Computed values

When tetragonal LaScIr (P4/nmm) is calculated with r2SCAN, the lightness (L*) is 71, the CIELAB red-green coordinate a* is 7, the colour coordinate b* is -3 and the colour coordinate C* (CIELAB) is 7.